Computed values

Within PET-OMat-S (machine-learned potential), TaCo intermetallic (space group Pm$\bar{3}$m, no. 221) (-1% biaxial strain parallel to (001)) (remark: not the ground state) is found to have a total energy per atom referenced to zero strain of 1.196 meV per atom and an average in-plane normal stress (+ tensile, − compressive) of -1.387 GPa.
Within DFT (PBEsol), Ag$_{3}$PS$_{4}$ (space group I$\bar{4}$2m, no. 121) (-3% biaxial strain parallel to (001)) is found to have a total energy per atom referenced to zero strain of 6.481 meV per atom and an average in-plane normal stress (+ tensile, − compressive) of -1.670 GPa.
Within r2SCAN+rVV10, hexagonal BN (uniaxial strain ∥ [1$\bar{1}$00]: +0.5%) is found to have a total energy per atom referenced to zero strain of 0.553 meV per atom and a uniaxial stress (+ tensile, − compressive) of 4.367 GPa.
GaV$_{2}$C MAX phase (-1.2% biaxial strain parallel to (10$\bar{1}$0)) was studied in MACE-MPA-0 (machine-learned potential), where its total energy per atom referenced to zero strain equals 3.369 meV per atom and its average in-plane normal stress (+ tensile, − compressive) equals -3.805 GPa.
Within bond-order (force field), the zinc cadmium telluride ZnCdTe$_{2}$ (space group P$\bar{4}$m2, no. 115) (under uniaxial strain of +3% in the [110] direction, other dimensions fixed) is found to have a total energy per atom referenced to zero strain of 5.519 meV per atom and a uniaxial stress (+ tensile, − compressive) of 1.894 GPa.
Within EAM (force field), CoFe intermetallic (space group Cmme, no. 67) (+2.25% shear, axes [010] and [100]) is found to have a total energy per atom referenced to zero strain of 2.312 meV per atom and a shearing stress (τ) of 2.897 GPa.
MnGaGe (space group P4/nmm) (+2.4% biaxial strain in the (001) plane) was studied in CHGNet 0.3.0 (machine-learned potential) (remark: doubtful: it relaxed to a cell whose proportions differ from the given one's by over 8%), where its total energy per atom referenced to zero strain equals 5.285 meV per atom and its average in-plane normal stress (+ tensile, − compressive) equals 2.223 GPa.
Fe$_{5}$Co$_{6}$Ga intermetallic (space group Cmmm, no. 65) (+0.75% shear, axes [001] and [010]) was studied in PET-OMat-S (machine-learned potential), where its total energy per atom referenced to zero strain equals 0.264 meV per atom and its shearing stress (τ) equals 0.970 GPa.
the lanthanum nickel oxide La$_{2}$NiO$_{4}$ (space group I4/mmm, no. 139) (under uniaxial strain of +4.5% in the [001] direction, other dimensions fixed) was studied in SevenNet-l3i5 (machine-learned potential) (remark: not the ground state), where its total energy per atom referenced to zero strain equals 20.26 meV per atom and its uniaxial stress (+ tensile, − compressive) equals 10.02 GPa.
IrCo$_{3}$Ni intermetallic (space group Imm2, no. 44) (+2% biaxial strain parallel to (010)) was studied in PET-OMat-S (machine-learned potential), where its total energy per atom referenced to zero strain equals 7.059 meV per atom and its average in-plane normal stress (+ tensile, − compressive) equals 4.680 GPa.
Within PET-OMat-S+D3(BJ) (machine-learned potential), Mo$_{2}$SSe$_{3}$ (space group P3m1, no. 156) (-3% biaxial strain parallel to (0001)) is found to have a total energy per atom referenced to zero strain of 25.29 meV per atom and an average in-plane normal stress (+ tensile, − compressive) of -7.359 GPa.
Within DFT (PBEsol), RaSb$_{2}$O$_{6}$ (space group P$\bar{3}$1m, no. 162) (-1.5% biaxial strain parallel to (0001)) is found to have a total energy per atom referenced to zero strain of 5.976 meV per atom and an average in-plane normal stress (+ tensile, − compressive) of -3.766 GPa.